DFT results

## nucleophilic cleavage by F⁻ of the Si–N bond in the Si(NHSiH3)2(OH)-NHSiH3 cluster model of Si3N4 in aqueous media, 3 further explicit waters, etchant at 1 mol/L, associative path
LC-ωPBE-D3(BJ)/SMD//B3LYP-D4 results
remark: this method missed its lab check
Gibbs energy change ΔG for forming the prereaction complex from the separated reactants at 25 °C: 30.5 kJ mol⁻¹
ΔG_TS1 relative to the sum of the isolated reactants (Si–F bond making, T = 25 °C): 54.8 kJ mol⁻¹
Gibbs energy change from the separated reactants to the first intermediate (adduct) at 25 °C: 38.2 kJ mol⁻¹
G_rel of intermediate 2 (adduct, 25 °C, reference: reactants at infinite separation): 73.7 kJ mol⁻¹
ΔG of the product complex vs. separated reactants (25 °C): 16.1 kJ mol⁻¹

## the aqueous cleavage of the Ti-O bond of Ti(OH)3-OTi(OH)3 (a cluster model of TiO2) by F⁻, 3 further explicit waters, etchant at 1 mol/L, a path on which the metal first binds the new group
PBE0-D3(BJ)/SMD//B3LYP-D4 results
remark: this method missed its lab check; includes the metal's uptake of water; the metal may hold too few waters; forms with a further bridge, which can be much lower, were left out
Gibbs energy change ΔG for forming the prereaction complex from the separated reactants at 25 °C: 0.0 kJ mol⁻¹
ΔG_TS1 relative to the sum of the isolated reactants (Ti–F bond making, T = 25 °C): 17.4 kJ mol⁻¹
Gibbs free energy change from the separated reactants to the bond-intact intermediate bearing a new non-water ligand on the metal center at 25 °C: -12.1 kJ mol⁻¹
ΔG of TS2 vs. separated reactants (Ti–O cleavage, 25 °C): 29.3 kJ mol⁻¹
ΔG of the product complex vs. separated reactants (25 °C): 13.0 kJ mol⁻¹